Relaxed structures from a DFT study of the reaction O-H* + ZnEt2 → O-ZnEt* + C2H6 (first ligand exchange) on hydroxylated rutile SnO2(110), with 4.7 terminal OH and 4.7 bridging OH per nm²

They can include metastable forms and reference structures, such as a clean host or a free molecule. Learned potentials proposed many of the starting structures, and made any amorphous part.

A slab (C2H28O108Sn48Zn), relaxed in r2SCAN+rVV10 with the first 90 atoms held:
187
Lattice="11.7086 0 0 4.0184 10.9974 0 0 0 32.5" pbc="T T F"
H 0.828 0.143 6.004
H 3.453 1.976 6.006
H 6.062 3.806 6
H 8.692 5.643 6.003
H 11.317 7.475 6.007
H 13.927 9.304 6.001
O 2.922 1.295 6.444
O 5.537 3.125 6.444
O 8.164 4.962 6.444
O 10.786 6.794 6.445
O 13.402 8.622 6.445
O 4.319 10.459 6.444
H 6.565 1.755 6.693
H 9.187 3.588 6.692
H 11.807 5.422 6.694
H 2.718 7.256 6.695
H 5.341 9.089 6.694
H 7.963 10.921 6.693
O 7.095 1.01 7.107
O 9.716 2.843 7.107
O 12.337 4.676 7.109
O 3.249 6.51 7.108
O 5.871 8.343 7.108
O 8.492 10.176 7.108
O 9.669 0.12 8.24
O 12.29 1.953 8.241
O 3.202 3.786 8.242
O 5.824 5.619 8.24
O 8.445 7.452 8.241
O 11.066 9.284 8.242
Sn 2.659 1.777 8.392
Sn 5.279 3.61 8.392
Sn 7.901 5.443 8.391
Sn 10.522 7.275 8.392
Sn 13.143 9.109 8.392
Sn 4.056 10.942 8.392
Sn 8.5 1.793 8.464
Sn 11.122 3.626 8.466
Sn 2.034 5.459 8.466
Sn 4.655 7.292 8.465
Sn 7.277 9.125 8.466
Sn 9.898 10.958 8.466
O 4.719 1.633 8.638
O 7.339 3.466 8.635
O 9.961 5.299 8.638
O 12.582 7.132 8.639
O 3.494 8.965 8.635
O 6.116 10.798 8.637
O 7.262 0.776 9.745
O 9.883 2.609 9.745
O 12.504 4.442 9.746
O 3.417 6.274 9.745
O 6.038 8.107 9.745
O 8.659 9.94 9.746
O 11.658 0.071 10.449
O 2.571 1.904 10.45
O 5.192 3.738 10.449
O 7.813 5.571 10.449
O 10.434 7.403 10.45
O 13.055 9.236 10.45
Sn 1.314 0.911 11.747
O 5.114 1.058 11.712
Sn 3.936 2.744 11.747
O 7.735 2.891 11.712
Sn 6.556 4.577 11.747
O 10.356 4.724 11.713
Sn 9.178 6.41 11.747
O 12.977 6.557 11.713
Sn 11.799 8.243 11.747
O 3.89 8.39 11.713
Sn 14.42 10.076 11.748
O 6.511 10.223 11.714
Sn 7.173 0.905 11.802
Sn 9.794 2.737 11.802
Sn 12.415 4.57 11.802
Sn 3.328 6.403 11.802
Sn 5.949 8.236 11.802
Sn 8.57 10.069 11.803
O 9.226 0.759 11.857
O 11.847 2.592 11.857
O 2.76 4.425 11.858
O 5.381 6.258 11.858
O 8.002 8.091 11.858
O 10.623 9.924 11.857
O 2.657 1.782 13.054
O 5.278 3.615 13.054
O 7.899 5.448 13.054
O 10.52 7.281 13.055
O 13.141 9.114 13.055
O 4.054 10.947 13.054
O 7.121 0.978 13.848
O 9.742 2.811 13.848
O 12.365 4.646 13.849
O 3.278 6.467 13.849
O 5.901 8.303 13.845
O 8.527 10.138 13.847
O 9.64 0.165 15.04
O 12.264 2.001 15.035
O 5.796 5.663 15.048
O 8.419 7.496 15.047
Sn 11.696 0.02 15.095
Sn 2.604 1.849 15.109
Sn 5.227 3.683 15.1
O 3.173 3.828 15.058
Sn 7.85 5.517 15.1
Sn 4.619 7.343 15.147
Sn 10.473 7.351 15.1
Sn 7.245 9.178 15.144
Sn 13.095 9.186 15.102
O 11.041 9.33 15.054
Sn 5.845 0.014 15.156
O 4.663 1.698 15.193
Sn 8.467 1.846 15.155
O 7.286 3.532 15.192
Sn 11.088 3.678 15.154
O 9.908 5.365 15.192
Sn 13.708 5.512 15.159
O 12.532 7.199 15.192
O 3.445 9.027 15.182
O 6.068 10.859 15.18
O 5.985 8.186 16.443
O 7.204 0.857 16.451
O 9.831 2.687 16.453
O 12.45 4.522 16.454
O 3.367 6.359 16.459
O 8.598 10.017 16.453
O 11.622 0.137 17.131
O 2.507 1.947 17.175
O 5.136 3.807 17.158
O 7.758 5.648 17.158
O 10.389 7.475 17.156
O 13.031 9.304 17.161
O 5.057 1.116 18.268
O 7.685 2.958 18.269
O 10.303 4.786 18.271
O 12.932 6.62 18.272
O 3.863 8.448 18.32
O 6.465 10.263 18.335
Sn 3.891 2.785 18.434
Sn 6.523 4.619 18.433
Sn 9.15 6.454 18.434
Sn 11.775 8.296 18.431
Sn 14.404 10.149 18.441
Sn 1.254 0.939 18.477
Sn 7.118 0.982 18.508
Sn 9.749 2.804 18.514
Sn 12.365 4.644 18.51
Sn 3.282 6.472 18.519
Sn 5.908 8.301 18.486
Sn 8.53 10.134 18.51
O 9.181 0.807 18.643
O 10.605 9.965 18.644
O 11.823 2.648 18.658
O 2.734 4.465 18.661
O 5.363 6.296 18.677
O 7.981 8.124 18.662
O 2.688 1.742 19.815
O 5.303 3.572 19.793
O 7.925 5.412 19.8
O 10.553 7.248 19.793
O 13.173 9.077 19.798
O 4.057 10.913 19.754
H 3.22 1.008 20.229
H 5.834 2.825 20.205
H 8.454 4.665 20.211
H 11.084 6.504 20.207
H 13.69 8.322 20.205
O 6.853 1.451 20.46
O 9.489 3.289 20.464
O 12.109 5.13 20.462
O 3.011 6.942 20.474
O 8.33 10.615 20.471
O 5.756 8.546 20.551
H 6.302 0.773 20.879
H 8.978 2.6 20.912
H 11.576 4.45 20.899
H 2.449 6.275 20.895
H 5.634 7.673 20.948
H 7.918 9.887 20.953
Zn 4.38 9.744 21.308
H 13.34 10.936 21.983
H 10.534 1.125 22.437
C 10.058 0.193 22.749
C 15.101 10.07 22.945
H 14.614 9.138 23.244
H 9.508 0.4 23.673
H 4.098 10.32 23.742

A slab (C2H28O108Sn48Zn), relaxed in r2SCAN+rVV10 with the first 90 atoms held:
187
Lattice="11.7086 0 0 4.0184 10.9974 0 0 0 32.5" pbc="T T F"
H 0.828 0.143 6.004
H 3.453 1.976 6.006
H 6.062 3.806 6
H 8.692 5.643 6.003
H 11.317 7.475 6.007
H 13.927 9.304 6.001
O 2.922 1.295 6.444
O 5.537 3.125 6.444
O 8.164 4.962 6.444
O 10.786 6.794 6.445
O 13.402 8.622 6.445
O 4.319 10.459 6.444
H 6.565 1.755 6.693
H 9.187 3.588 6.692
H 11.807 5.422 6.694
H 2.718 7.256 6.695
H 5.341 9.089 6.694
H 7.963 10.921 6.693
O 7.095 1.01 7.107
O 9.716 2.843 7.107
O 12.337 4.676 7.109
O 3.249 6.51 7.108
O 5.871 8.343 7.108
O 8.492 10.176 7.108
O 9.669 0.12 8.24
O 12.29 1.953 8.241
O 3.202 3.786 8.242
O 5.824 5.619 8.24
O 8.445 7.452 8.241
O 11.066 9.284 8.242
Sn 2.659 1.777 8.392
Sn 5.279 3.61 8.392
Sn 7.901 5.443 8.391
Sn 10.522 7.275 8.392
Sn 13.143 9.109 8.392
Sn 4.056 10.942 8.392
Sn 8.5 1.793 8.464
Sn 11.122 3.626 8.466
Sn 2.034 5.459 8.466
Sn 4.655 7.292 8.465
Sn 7.277 9.125 8.466
Sn 9.898 10.958 8.466
O 4.719 1.633 8.638
O 7.339 3.466 8.635
O 9.961 5.299 8.638
O 12.582 7.132 8.639
O 3.494 8.965 8.635
O 6.116 10.798 8.637
O 7.262 0.776 9.745
O 9.883 2.609 9.745
O 12.504 4.442 9.746
O 3.417 6.274 9.745
O 6.038 8.107 9.745
O 8.659 9.94 9.746
O 11.658 0.071 10.449
O 2.571 1.904 10.45
O 5.192 3.738 10.449
O 7.813 5.571 10.449
O 10.434 7.403 10.45
O 13.055 9.236 10.45
Sn 1.314 0.911 11.747
O 5.114 1.058 11.712
Sn 3.936 2.744 11.747
O 7.735 2.891 11.712
Sn 6.556 4.577 11.747
O 10.356 4.724 11.713
Sn 9.178 6.41 11.747
O 12.977 6.557 11.713
Sn 11.799 8.243 11.747
O 3.89 8.39 11.713
Sn 14.42 10.076 11.748
O 6.511 10.223 11.714
Sn 7.173 0.905 11.802
Sn 9.794 2.737 11.802
Sn 12.415 4.57 11.802
Sn 3.328 6.403 11.802
Sn 5.949 8.236 11.802
Sn 8.57 10.069 11.803
O 9.226 0.759 11.857
O 11.847 2.592 11.857
O 2.76 4.425 11.858
O 5.381 6.258 11.858
O 8.002 8.091 11.858
O 10.623 9.924 11.857
O 2.657 1.782 13.054
O 5.278 3.615 13.054
O 7.899 5.448 13.054
O 10.52 7.281 13.055
O 13.141 9.114 13.055
O 4.054 10.947 13.054
O 7.121 0.977 13.848
O 9.742 2.811 13.848
O 12.365 4.645 13.849
O 3.278 6.468 13.848
O 5.901 8.304 13.846
O 8.526 10.138 13.847
O 9.641 0.165 15.042
O 12.264 2 15.038
O 5.796 5.663 15.047
O 8.419 7.496 15.046
Sn 11.696 0.02 15.097
Sn 2.604 1.849 15.108
Sn 5.227 3.684 15.1
O 3.173 3.828 15.057
Sn 7.85 5.517 15.099
Sn 4.619 7.343 15.148
Sn 10.473 7.351 15.1
Sn 7.244 9.177 15.145
Sn 13.095 9.186 15.102
O 11.041 9.33 15.053
Sn 5.844 0.014 15.155
O 4.663 1.698 15.192
Sn 8.466 1.846 15.155
O 7.286 3.532 15.191
Sn 11.088 3.679 15.154
O 9.908 5.365 15.191
Sn 13.708 5.512 15.158
O 12.532 7.199 15.19
O 3.444 9.027 15.184
O 6.067 10.86 15.182
O 7.204 0.856 16.45
O 5.985 8.186 16.445
O 9.831 2.687 16.453
O 12.45 4.521 16.453
O 3.366 6.358 16.458
O 8.598 10.019 16.453
O 11.621 0.137 17.138
O 2.508 1.95 17.174
O 5.136 3.806 17.157
O 7.76 5.646 17.156
O 10.391 7.475 17.156
O 13.029 9.305 17.162
O 5.057 1.116 18.268
O 7.685 2.957 18.266
O 10.304 4.785 18.271
O 12.932 6.62 18.269
O 3.861 8.449 18.315
O 6.463 10.266 18.331
Sn 3.892 2.786 18.433
Sn 6.523 4.619 18.432
Sn 9.151 6.455 18.432
Sn 11.775 8.296 18.432
Sn 14.403 10.144 18.444
Sn 1.257 0.942 18.475
Sn 7.119 0.981 18.506
Sn 9.748 2.804 18.512
Sn 12.365 4.644 18.509
Sn 3.281 6.472 18.517
Sn 5.908 8.3 18.489
Sn 8.529 10.134 18.509
O 9.182 0.806 18.643
O 10.604 9.965 18.647
O 11.823 2.647 18.659
O 2.734 4.464 18.66
O 5.361 6.294 18.672
O 7.985 8.126 18.654
O 2.687 1.741 19.815
O 5.303 3.571 19.792
O 7.926 5.412 19.797
O 10.553 7.248 19.793
O 13.176 9.074 19.802
O 4.052 10.923 19.765
H 3.221 1.005 20.226
H 5.834 2.824 20.203
H 8.456 4.665 20.207
H 11.084 6.504 20.207
H 13.696 8.315 20.202
O 6.854 1.453 20.458
O 9.479 3.286 20.461
O 12.112 5.133 20.46
O 3.005 6.939 20.47
O 5.766 8.562 20.535
O 8.322 10.613 20.47
H 6.303 0.776 20.878
H 8.941 2.607 20.894
H 11.585 4.453 20.903
H 2.433 6.276 20.885
H 5.605 7.703 20.949
H 7.9 9.887 20.945
Zn 4.43 9.86 21.328
H 13.565 8.985 22.852
H 3.074 7.771 23.206
C 3.852 9.814 23.179
C 14.458 8.785 23.448
H 15.218 10.818 23.443
H 4.727 9.608 23.803
H 14.157 8.792 24.5

A slab (C2H28O108Sn48Zn), relaxed in r2SCAN+rVV10 with the first 90 atoms held:
187
Lattice="11.7086 0 0 4.0184 10.9974 0 0 0 32.5" pbc="T T F"
H 0.828 0.143 6.003
H 3.453 1.976 6.006
H 6.062 3.806 6
H 8.692 5.643 6.003
H 11.317 7.475 6.007
H 13.927 9.304 6.001
O 2.922 1.295 6.444
O 5.537 3.125 6.444
O 8.164 4.962 6.444
O 10.786 6.794 6.445
O 13.402 8.622 6.445
O 4.319 10.459 6.444
H 6.565 1.755 6.693
H 9.187 3.588 6.692
H 11.807 5.422 6.694
H 2.718 7.256 6.695
H 5.341 9.089 6.694
H 7.963 10.921 6.693
O 7.095 1.01 7.107
O 9.716 2.843 7.107
O 12.337 4.676 7.109
O 3.249 6.51 7.108
O 5.871 8.343 7.108
O 8.492 10.176 7.108
O 9.669 0.12 8.24
O 12.29 1.953 8.241
O 3.202 3.786 8.242
O 5.824 5.618 8.24
O 8.445 7.452 8.241
O 11.066 9.284 8.242
Sn 2.659 1.777 8.392
Sn 5.279 3.61 8.392
Sn 7.901 5.443 8.391
Sn 10.522 7.275 8.392
Sn 13.143 9.109 8.392
Sn 4.056 10.942 8.392
Sn 8.5 1.793 8.464
Sn 11.122 3.626 8.466
Sn 2.034 5.459 8.466
Sn 4.655 7.292 8.465
Sn 7.277 9.125 8.466
Sn 9.898 10.958 8.466
O 4.719 1.633 8.638
O 7.339 3.466 8.635
O 9.961 5.299 8.638
O 12.582 7.132 8.638
O 3.494 8.965 8.635
O 6.116 10.798 8.637
O 7.262 0.776 9.745
O 9.883 2.609 9.745
O 12.504 4.442 9.746
O 3.417 6.274 9.746
O 6.038 8.107 9.745
O 8.659 9.94 9.746
O 11.658 0.071 10.449
O 5.192 3.738 10.449
O 7.813 5.57 10.449
O 2.571 1.904 10.45
O 10.434 7.403 10.45
O 13.056 9.236 10.45
Sn 1.314 0.911 11.747
O 5.114 1.058 11.712
Sn 3.936 2.744 11.747
O 7.735 2.891 11.712
Sn 6.556 4.577 11.747
O 10.356 4.724 11.713
Sn 9.178 6.41 11.747
O 12.977 6.557 11.713
Sn 11.799 8.243 11.747
O 3.89 8.39 11.713
Sn 14.42 10.076 11.748
O 6.511 10.223 11.714
Sn 7.173 0.904 11.802
Sn 9.794 2.737 11.802
Sn 12.415 4.57 11.802
Sn 3.328 6.403 11.802
Sn 5.949 8.236 11.802
Sn 8.57 10.069 11.802
O 9.226 0.759 11.857
O 11.847 2.592 11.857
O 2.76 4.425 11.858
O 5.381 6.258 11.858
O 8.002 8.091 11.858
O 10.623 9.924 11.857
O 2.657 1.782 13.054
O 5.278 3.615 13.054
O 7.899 5.448 13.054
O 10.52 7.28 13.054
O 13.141 9.114 13.054
O 4.054 10.947 13.054
O 7.129 0.974 13.848
O 9.741 2.809 13.848
O 12.365 4.643 13.847
O 3.276 6.477 13.847
O 5.901 8.301 13.846
O 8.523 10.136 13.845
O 12.26 1.998 15.038
O 3.177 3.833 15.04
O 8.418 7.496 15.049
O 11.041 9.33 15.046
Sn 5.848 0.012 15.146
Sn 11.699 0.022 15.108
O 9.643 0.165 15.057
Sn 2.608 1.851 15.094
Sn 5.227 3.682 15.104
Sn 7.849 5.516 15.099
O 5.795 5.66 15.054
Sn 10.473 7.35 15.1
Sn 7.242 9.177 15.149
Sn 13.095 9.183 15.101
O 4.67 1.695 15.183
Sn 8.465 1.846 15.158
O 7.285 3.529 15.191
Sn 11.087 3.678 15.154
O 9.908 5.365 15.19
Sn 13.709 5.511 15.156
O 12.531 7.198 15.19
Sn 4.62 7.344 15.152
O 3.445 9.032 15.193
O 6.066 10.858 15.176
O 5.985 8.185 16.448
O 8.608 10.025 16.447
O 7.197 0.854 16.459
O 9.825 2.689 16.451
O 12.452 4.518 16.451
O 3.363 6.36 16.452
O 2.531 1.962 17.13
O 11.637 0.143 17.169
O 5.137 3.781 17.168
O 7.762 5.632 17.154
O 10.386 7.481 17.156
O 13.011 9.309 17.16
O 7.677 2.944 18.275
O 10.307 4.786 18.262
O 12.925 6.62 18.272
O 3.851 8.455 18.284
O 6.477 10.275 18.289
O 5.065 1.099 18.372
Sn 6.519 4.619 18.432
Sn 9.149 6.45 18.43
Sn 11.771 8.288 18.439
Sn 14.4 10.13 18.433
Sn 1.31 0.976 18.466
Sn 7.132 0.967 18.517
Sn 3.871 2.785 18.45
Sn 9.744 2.81 18.507
Sn 12.37 4.635 18.512
Sn 3.276 6.48 18.512
Sn 5.906 8.299 18.501
Sn 8.523 10.125 18.496
O 11.807 2.636 18.647
O 2.735 4.488 18.644
O 7.982 8.119 18.64
O 9.208 0.798 18.651
O 5.356 6.296 18.657
O 10.598 9.959 18.679
O 2.668 1.782 19.755
O 5.303 3.584 19.807
O 7.927 5.404 19.79
O 10.55 7.238 19.795
O 13.179 9.08 19.795
O 4.089 10.905 19.809
H 5.826 2.864 20.245
H 8.46 4.658 20.201
H 11.08 6.491 20.207
H 13.708 8.335 20.211
H 4.614 10.162 20.219
O 6.946 1.451 20.483
O 9.473 3.289 20.457
O 12.1 5.115 20.461
O 3.025 6.958 20.464
O 5.707 8.768 20.469
O 8.26 10.312 20.541
H 7.65 9.602 20.811
H 8.907 2.618 20.868
H 11.561 4.437 20.892
H 2.506 6.272 20.907
H 5.197 8.083 20.925
H 6.701 0.692 21.025
Zn 3.617 1.022 21.303
H 3.99 4.012 22.106
H 2.325 3.553 22.414
C 3.343 3.473 22.802
C 3.778 2.013 22.962
H 4.808 1.948 23.323
H 3.161 1.505 23.709
H 3.373 4.006 23.758

A slab (C2H28O108Sn48Zn), relaxed in r2SCAN+rVV10 with the first 90 atoms held:
187
Lattice="11.7086 0 0 4.0184 10.9974 0 0 0 32.5" pbc="T T F"
H 0.828 0.143 6.003
H 3.453 1.976 6.006
H 6.062 3.806 6
H 8.692 5.643 6.003
H 11.317 7.475 6.007
H 13.927 9.304 6.001
O 2.922 1.295 6.444
O 5.537 3.125 6.444
O 8.164 4.962 6.444
O 10.786 6.794 6.445
O 13.402 8.622 6.445
O 4.319 10.459 6.444
H 6.565 1.755 6.693
H 9.187 3.588 6.692
H 11.807 5.422 6.694
H 2.718 7.256 6.695
H 5.341 9.089 6.694
H 7.963 10.921 6.693
O 7.095 1.01 7.107
O 9.716 2.843 7.107
O 12.337 4.676 7.109
O 3.249 6.51 7.108
O 5.871 8.343 7.108
O 8.492 10.176 7.108
O 9.669 0.12 8.24
O 12.29 1.953 8.241
O 3.202 3.786 8.242
O 5.824 5.618 8.24
O 8.445 7.452 8.241
O 11.066 9.284 8.242
Sn 2.659 1.777 8.392
Sn 5.279 3.61 8.392
Sn 7.901 5.443 8.391
Sn 10.522 7.275 8.392
Sn 13.143 9.109 8.392
Sn 4.056 10.942 8.392
Sn 8.5 1.793 8.464
Sn 11.122 3.626 8.466
Sn 2.034 5.459 8.466
Sn 4.655 7.292 8.465
Sn 7.277 9.125 8.466
Sn 9.898 10.958 8.466
O 4.719 1.633 8.638
O 7.339 3.466 8.635
O 9.961 5.299 8.638
O 12.582 7.132 8.638
O 3.494 8.965 8.635
O 6.116 10.798 8.637
O 7.262 0.776 9.745
O 9.883 2.609 9.745
O 12.504 4.442 9.746
O 3.417 6.274 9.746
O 6.038 8.107 9.745
O 8.659 9.94 9.746
O 11.658 0.071 10.449
O 5.192 3.738 10.449
O 7.813 5.57 10.449
O 2.571 1.904 10.45
O 10.434 7.403 10.45
O 13.056 9.236 10.45
Sn 1.314 0.911 11.747
O 5.114 1.058 11.712
Sn 3.936 2.744 11.747
O 7.735 2.891 11.712
Sn 6.556 4.577 11.747
O 10.356 4.724 11.713
Sn 9.178 6.41 11.747
O 12.977 6.557 11.713
Sn 11.799 8.243 11.747
O 3.89 8.39 11.713
Sn 14.42 10.076 11.748
O 6.511 10.223 11.714
Sn 7.173 0.904 11.802
Sn 9.794 2.737 11.802
Sn 12.415 4.57 11.802
Sn 3.328 6.403 11.802
Sn 5.949 8.236 11.802
Sn 8.57 10.069 11.802
O 9.226 0.759 11.857
O 11.847 2.592 11.857
O 2.76 4.425 11.858
O 5.381 6.258 11.858
O 8.002 8.091 11.858
O 10.623 9.924 11.857
O 2.657 1.782 13.054
O 5.278 3.615 13.054
O 7.899 5.448 13.054
O 10.52 7.28 13.054
O 13.141 9.114 13.054
O 4.054 10.947 13.054
O 7.123 0.985 13.843
O 9.741 2.814 13.848
O 12.364 4.647 13.847
O 3.284 6.459 13.849
O 5.902 8.292 13.847
O 8.531 10.132 13.84
O 9.637 0.166 15.03
O 12.264 2 15.035
O 8.419 7.496 15.048
Sn 5.85 0.017 15.135
Sn 11.696 0.017 15.102
Sn 2.599 1.843 15.116
Sn 5.226 3.681 15.099
O 3.172 3.823 15.073
Sn 7.851 5.515 15.098
O 5.796 5.661 15.053
Sn 10.478 7.351 15.093
Sn 7.239 9.172 15.131
Sn 13.105 9.188 15.116
O 11.047 9.334 15.062
O 4.66 1.694 15.194
Sn 8.469 1.846 15.157
O 7.285 3.532 15.192
Sn 11.088 3.677 15.156
O 9.907 5.366 15.192
Sn 13.709 5.512 15.157
O 12.537 7.203 15.189
Sn 4.621 7.341 15.153
O 3.449 9.019 15.165
O 6.072 10.853 15.166
O 7.187 0.869 16.446
O 12.449 4.526 16.446
O 8.592 10.025 16.426
O 9.825 2.688 16.454
O 3.372 6.358 16.459
O 5.987 8.193 16.463
O 11.635 0.099 17.123
O 10.395 7.48 17.14
O 2.504 1.904 17.19
O 5.14 3.793 17.159
O 7.747 5.654 17.157
O 13.073 9.314 17.182
O 12.944 6.629 18.24
O 5.055 1.116 18.31
O 7.688 2.965 18.287
O 10.305 4.79 18.25
Sn 3.875 2.783 18.423
Sn 6.521 4.613 18.435
Sn 9.163 6.445 18.411
Sn 11.789 8.301 18.409
O 3.88 8.43 18.392
O 6.494 10.255 18.416
Sn 1.219 0.926 18.517
Sn 7.122 0.981 18.504
Sn 9.752 2.795 18.521
Sn 12.356 4.651 18.503
Sn 3.272 6.462 18.516
Sn 5.909 8.301 18.513
Sn 8.543 10.137 18.45
Sn 14.434 10.158 18.527
O 9.16 0.811 18.64
O 11.816 2.671 18.635
O 2.723 4.456 18.634
O 10.601 9.964 18.614
O 5.348 6.276 18.704
O 8.02 8.128 18.675
O 2.665 1.788 19.827
O 5.285 3.567 19.795
O 7.921 5.426 19.798
O 10.556 7.249 19.767
O 13.132 9.079 19.816
O 4.029 10.982 19.77
H 5.791 2.814 20.212
H 8.445 4.671 20.209
H 11.078 6.494 20.188
H 3.137 1.087 20.316
H 13.622 8.339 20.26
O 12.004 5.099 20.446
O 6.711 1.321 20.465
O 9.371 3.245 20.459
O 2.791 6.761 20.474
O 8.354 10.368 20.502
O 6.067 8.273 20.59
H 12.829 5.43 20.835
H 5.862 7.364 20.843
H 9.183 10.743 20.847
H 7.524 1.536 20.943
H 10.195 3.477 20.911
H 3.54 6.836 21.072
Zn 7.886 8.57 21.308
H 10.862 8.821 21.979
H 9.328 6.826 22.388
C 9.041 7.839 22.686
C 10.282 8.709 22.899
H 10.019 9.714 23.24
H 8.476 7.737 23.617
H 10.951 8.282 23.654
